Calculated properties

- Ir(111) with 0.25 ML of O in fcc hollows, (2×2), band of the antisymmetric Ir-O stretch of O bonded to two Ir and Ru (one mode per cell) at the reacting site after the step RuCp2 → Ru(C5H5)* + C5H5*, cell covering 1.0 square nanometres: r²SCAN+rVV10 (remark: not checked against measurements; the product may have lower forms) infrared intensity (per cell, field normal to the surface) 0.0 km/mol
- dangling-bond center P2O≡In• near the interface between Al₂O₃ and an In-terminated InP(001) substrate, 0.4 Å into the InP from interface 2, the lower cation-terminated (001) face of InP against Al2O3, total charge 0, reaction: In• + HCl → In-Cl + H: r²SCAN (remark: one path at one site in one model; the released atom ends up bonded, not free; may include a change elsewhere in the stack; only H's modes are counted; not checked against measurements) zero-point correction to the forward barrier (with hydrogen) -0.113 eV, zero-point correction to the forward barrier (with deuterium) -0.080 eV, zero-point correction to the reverse barrier (with hydrogen) -0.141 eV, zero-point correction to the reverse barrier (with deuterium) -0.100 eV, zero-point correction to the reaction energy (with hydrogen) 0.028 eV, zero-point correction to the reaction energy (with deuterium) 0.020 eV
- amorphous oxide of In and Ga in the atomic ratio 2:1, In atom (bonded to 5 O at 2.06 to 2.47 Å), quenched sample no. 3, free of defects: LAK on r²SCAN geometries (remark: such values missed their lab check, which had only other elements; a learned potential made the glass) quadrupole coupling C_Q of ¹¹⁵In 336 MHz
- reaction Al(N(CH3)2)3* → Al(N(CH3)2)2* + N(CH3)2* on Al-terminated D023-ZrAl3(110): optB88-vdW//rev-vdW-DF2 (remark: the same calculation in rev-vdW-DF2 missed its lab check) activation barrier from the adsorbed reactant 0.61 eV, energy of the transition state relative to the gas-phase reactant -2.31 eV
- amorphous In-Ga-Zn oxide (In:Ga:Zn = 1:4:1), metal atom (of those within 4 Å) whose 1s level changes most at an O vacancy (charge +2): LAK ΔSCF on r²SCAN geometries (remark: not checked against measurements; a learned potential made the glass; some sites include a lasting rearrangement of the glass) scatter (1σ) of the core-level In 3d binding-energy shift (over 5 sites where that is In) 0.31 eV
- a free-standing (001) film of 6 cation layers cut from tetragonal (P42/nmc) HfO2, indexed on a 3.6 × 3.6 × 5.2 Å cell, with 4 H2O taken up on each face per 25 Å² cell: r²SCAN on r²SCAN+rVV10 geometries (remark: the same calculation in r2SCAN+rVV10 missed its lab check; the bare film is only metastable; it may have no barrier to the lower form; only metastable) energy change from the bare film (per H2O taken up, negative if favorable) -0.898 eV
- TaN (P-6m2), freestanding (0001) thin film (t = 1.3 nm), 9 atomic layers, Ta-terminated on both sides, ordered F adlayer of 6.7 atoms/nm² on the top surface, T = 300 K, transport along [11-20], projected onto atomic spheres: r²SCAN (remark: a slightly lower magnetic state may exist) share of the ballistic conductance (layer 6 from the top, N) 0.2 %, share of the ballistic conductance (layer 7 from the top, Ta) 6.4 %, share of the ballistic conductance (layer 8 from the top, N) 3.1 %, share of the ballistic conductance (layer 9 from the top, Ta) 69.1 %
- hydroxylated α-Al₂O₃(0001) surface bearing 15.3 bridging OH per nm², reaction O-H* + (O)2Ta(NMe2)3* → (O)3Ta(NMe2)2* + HNMe2 (later ligand exchange; following O-H* + Ta(NMe2)5 → O-Ta(NMe2)4* + HNMe2 and then O-H* + O-Ta(NMe2)4* → (O)2Ta(NMe2)3* + HNMe2; the grafted Ta is bonded to two O and one OH of the surface), calculated in a cell of 1.37 square nanometers: transition-state theory on r²SCAN+rVV10 (remark: this method missed its lab check on barriers; the products lie above the transition state) log10 of the rate constant of crossing the barrier in s⁻¹ (100 °C) 8.0, log10 of the rate constant of crossing the barrier in s⁻¹ (200 °C) 9.0, log10 of the rate constant of crossing the barrier in s⁻¹ (300 °C) 9.6, log10 of the rate constant of crossing the barrier in s⁻¹ (400 °C) 10.0
- sellaite (MgF₂), iron interstitial: r²SCAN (remark: the guest may have taken a host atom's site) Bader charge of the Fe atom (defect charge -1) -0.51 e
- rutile TiO₂ (P4₂/mnm), titanium-site ruthenium, net spin moment: 2 μB for charge +2, 3 μB for charge +1: HSE (remark: depends on the cell's size; such values missed their lab check) emission width at 0 K (electron capture at charge +2) 0.52 eV
- clean NiSi(010) slab (Miller indices referred to the Pnma cell with b shortest), I atom (bonded to Hf, and to Ni of the surface; one of 2 alike) of intact adsorbed HfI4, coverage 0.89 × 10¹⁴ cm⁻²: RPBE ΔSCF on r²SCAN+rVV10 geometries (remark: its lab check passed, but had no case like this; the thin slab distorts; the surface is metastable, as it has a lower form; partly dissociated, with a bond stretched by over 18%; at best metastable, as a reacted form is lower) core-level I 3d5/2 binding energy (from the Fermi level, calibrated to one measured line) 619.38 eV
- hydroxylated α-cristobalite SiO₂(101) (4.9 OH/nm², single silanols), etch step (*O)3Si(CH3) + HCl(g) → (*O)3SiCl + CH4(g) (HCl replacing CH3), computational cell spanning 1.63 nm² in the surface plane: HSE06-D3(BJ)//r²SCAN+rVV10 (remark: not checked against measurements) adsorption energy before reaction (negative if bound) -0.47 eV
- Si-O bond breaking by H₃PO₄(aq) in SiO₂ modeled as a Si(OSiH₃)(OH)₂-OSiH₃ cluster, 1 M etchant, 4 more waters treated explicitly, associative channel: ωB97M-V/SMD//B3LYP-D4 (remark: this method missed its lab check; in ωB97M-V/SMD it lies below a neighboring minimum, so is no barrier from that side) Gibbs energy of the second transition state relative to the separated reactants (H transfer, 25 °C) 67.7 kJ/mol, Gibbs energy of the third transition state relative to the separated reactants (Si-O breaks, 25 °C) 66.9 kJ/mol
- rutile GeO₂, vacancy on the germanium sublattice neighboring germanium-site antimony, charge -2, spin 1/2, about C1 symmetry, nucleus: O with 3 Ge at 1.88 to 1.93 Å, 2.47 Å from the atom with the most spin: PBEsol on HSE06 geometries isotropic ¹⁷O hyperfine coupling a -10.6 MHz, axial ¹⁷O hyperfine coupling b (A∥ = a + 2b) -16.2 MHz, quadrupole coupling eQVzz/h of ¹⁷O 6.25 MHz, net spin on the atom (in its Voronoi cell) 0.096 electrons
- reaction MoH2Cp2* → MoH2(Cp)* + (Cp)* on Mo(111): optB88-vdW//rev-vdW-DF2 (remark: the same calculation in rev-vdW-DF2 missed its lab check; the barrier may be far too high, as the path may not begin at the reactant's lowest pose; it probably has a faster way to split; no saddle, as the path falls straight to the products) energy of the proposed path's top relative to the gas-phase reactant -3.74 eV
- bare Al(111), band of the symmetric C-H stretch of CH3 bonded to N (2 modes per cell) at the reacting site before the step SiMe3* → SiMe2* + Me* (earlier: SiMe3(NMe2) dissociates at its bond to NMe2), 1.1 nm² cell: r²SCAN+rVV10 (remark: such values missed their lab check in r2SCAN+rVV10) harmonic wavenumber of the band's lowest mode 2965 cm-1, harmonic wavenumber of the band's highest mode 2970 cm-1
- amorphous oxide of Ga and Zn in the atomic ratio 1:5, O atom (bonded to 4 Zn; 3.35 Å from the defect) at an O vacancy with one H 2.1 Å away (charge -1; as H on metal; the missing O was bonded to 1 Ga and 2 Zn; the metals nearest to the vacant site are Ga at 1.4 Å, Zn at 1.7 Å, Zn at 1.7 Å, Zn at 2.9 Å and Ga at 3.2 Å): HSE06 on r²SCAN geometries (remark: such values missed their lab check; a learned potential made the glass; metals trap two of the electrons, and in HSE06 such forms are almost never as stable as charge +1) quadrupole coupling C_Q of ¹⁷O -2.78 MHz
- mixed adlayer of H₂S, SH and H on sphalerite-structure ZnS(110), formed by adsorbing one molecule per top-layer Zn and dissociating a third of the molecules, band of the less bonded S-H stretch of hydrogen-bonded SH2 bonded to Zn (one mode per cell) at the reacting site before the step S-H* + HfCl4 → S-HfCl3* + HCl, cell covering 1.2 square nanometres: r²SCAN+rVV10 harmonic wavenumber 2428 cm-1, harmonic wavenumber with D in place of H 1743 cm-1
- the reaction Cu(vtms)* → Cu* + vtms* on Al/Cu-terminated η2-CuAl(001) (axes b < c < a), vtms: vinyltrimethylsilane, SiC5H12: rev-vdW-DF2 (remark: DFT didn't follow the whole path) Cu-C distance in the transition state (breaking bond) 2.12 Å, magnitude of the transition state's imaginary frequency (rigid slab) 40 cm-1, net Bader charge on the adsorbate in the transition state -1.62 e, zero-point correction to the forward barrier -0.02 eV
- adsorbed B₂H₆ on fluorinated bixbyite-phase In₂O₃(111) with a bridging F density of 3.4 nm⁻², associative (non-dissociative) adsorption at 0.56 nm⁻²: ωB97M-V//r²SCAN+rVV10 (remark: not checked against measurements; at best metastable, as a reacted form is lower in r2SCAN+rVV10) adsorption energy (negative if bound) -0.55 eV
- Al₃Sc (Pm-3m), L12 structure, shear along [11-2] on (111) at a constant pressure of 4 GPa, other stresses relaxed, stress and strain taken relative to the hydrostatic state: r²SCAN distance between the Al-Sc neighbours that the load stretches most (at 17.5% shear strain) 3.145 Å, distance between the Al-Sc neighbours that the load stretches most (at 19.8% shear strain) 3.188 Å, distance between the Al-Sc neighbours that the load stretches most (at 21% shear strain) 3.211 Å, distance between the Al-Sc neighbours that the load stretches most (at 22.8% shear strain) 3.243 Å, distance between the Al-Sc neighbours that the load stretches most (at 24.5% shear strain) 3.272 Å
- Sc₂O₃ glass, one Kr atom, at one cell's bottleneck, in a ring of 5 Sc and 5 O atoms, centred 1.29 Å from the nearest atom of the undisturbed glass, closest contact Kr to O 2.54 Å: rev-vdW-DF2 on r²SCAN+rVV10 geometries (remark: not checked against measurements; a learned potential made the glass; bonds of the glass change; a lower path may be missing) barrier to permeation (highest point of the easiest path through the glass, relative to the free gas) 5.80 eV, barrier to diffusion (highest point of the easiest path through the glass, relative to the lowest site) 2.88 eV
- amorphous mixed oxide of indium, gallium and zinc in the atomic proportions 1:1:2, 90 O atoms, quenched sample no. 8, free of defects: LAK on r²SCAN geometries (remark: such values missed their lab check; a learned potential made the glass) mean size of the quadrupole coupling C_Q of ¹⁷O (over all) 3.27 MHz, mean size of the quadrupole coupling C_Q of ¹⁷O (over the 39 bonded to 3 metals) 4.25 MHz, mean size of the quadrupole coupling C_Q of ¹⁷O (over the 51 bonded to 4 metals) 2.52 MHz
- amorphous In-Ga oxide (In:Ga = 1:1), Ga atom (neighbours O at 1.84, 1.89, 1.92 and 2.01 Å; H at 1.71 Å; nearest metal Ga at 2.90 Å; 1.71 Å from the defect) at interstitial H (charge -1; as H on metal; nearest metals Ga at 1.7 Å, Ga at 2.0 Å, In at 3.1 Å, In at 3.1 Å and In at 3.3 Å): r²SCAN (remark: not checked against measurements; a learned potential made the glass; usually not the lowest form at this charge; without the cell's charged background, about 0.2 eV higher per unit of positive charge; with the core hole its sign may differ) initial-state Ga 1s binding-energy shift (relative to its element's mean in the defect-free film) -0.20 eV, initial-state Ga 1s binding-energy shift (relative to the same atom without the defect) -0.38 eV
- 2H-WSe2 (P63/mmc), Cl on Se's site next to O on Se's site, 2H polytype, at the measured lattice, charge +1, C3v symmetry, local vibrational mode: the highest of 4: r²SCAN isotope shift of the harmonic wavenumber (¹⁸O in place of ¹⁶O at the defect's O) -26.8 cm-1, isotope shift of the harmonic wavenumber (³⁷Cl in place of ³⁵Cl at the defect's Cl) -0.7 cm-1
- oxygen-deficient ferroelectric o-phase ZrO₂ (Pca2_1), uncompensated, O-site vacancy fraction 3.12%, film normal (111), -2% biaxial strain, Zr₃₂O₆₂ supercell, collective polarization reversal by polar-spacer layer role swap: LDA (remark: not checked against measurements) switching barrier 36.3 meV per formula unit, energy of the reversed state relative to the start, with the dopants left in place 11.3 meV per formula unit, spontaneous polarization (half the charge switched along c) 62.6 μC/cm²
- a shorted capacitor of wurtzite Al0.86Sc0.14N (0001) between Ir(111) electrodes, 8 cation planes thick, ordered alloy with zigzag chains of the rarer cation, fcc Ir strained to fit the film, abrupt single-domain model: LDA on r²SCAN+rVV10 geometries (remark: not checked against measurements) out-of-plane electric field in the film (negative if it opposes the polarization) 1.6 MV/cm
- the gas-phase ligand exchange PtH(CH3)2Cp + SiH4 → PtH2(CH3)Cp + SiH3CH3: PW6B95-D3(BJ)//ωB97X-D3(BJ) (remark: not checked against measurements) activation enthalpy at 298 K (from separated reactants, singlet path) 186.3 kJ/mol
- PtAl₂ (Fm-3m), migration of the iodine interstitial, resting state: I_Pt + kicked-out Pt: PBEsol + harmonic transition-state theory on rescaled r²SCAN geometries and vibrations (remark: not checked against measurements; the lowest interstitial has a host atom off its site, which may take a high barrier to reach; in the undisturbed crystal it would dissolve less, bind to vacancies much more strongly and perhaps move faster) log10 of the diffusivity in m²/s (100 °C) -39.2, log10 of the diffusivity in m²/s (400 °C) -24.5, log10 of the diffusivity in m²/s (800 °C) -17.8, activation energy of diffusion (Arrhenius slope at 400 °C) 2.43 eV, log10 of the diffusion prefactor D0 in m²/s (400 °C) -6.3
- diamond cubic Si (Fd-3m), Sb on Si's site next to interstitial Si, net spin 1 μB at charge 0 and 0 μB at charge -1: DD-r²SCAN (remark: it has rearranged away from the named sites; such barriers missed their lab check, and real ones can be far lower) classical capture barrier from the configuration-coordinate curves (electron capture at charge 0) 1.27 eV, Marcus capture barrier (electron capture at charge 0) 0.55 eV
- a free-standing (111) film of 5 cation layers cut from cubic (fluorite, Fm-3m) CeO2, with 5 HF taken up on each face per 51 Å² cell: PBEsol on r²SCAN+rVV10 geometries (remark: not checked against measurements; some molecules are loosely bound and turn easily; sensitive to the arrangement of H) magnitude of the difference between its faces' vacuum levels 0.00 eV
- silylation channel of the gas-phase ScBr₃ + Si₂Cl₆ reaction leading to Sc(SiCl₃)Br₂ + SiBrCl₃: ωB97X-D3(BJ) (remark: an atom bridges the metal and another atom in the product) reaction entropy at 298 K and 1 bar 18.8 J/(mol K), zero-point contribution to the reaction enthalpy -1.2 kJ/mol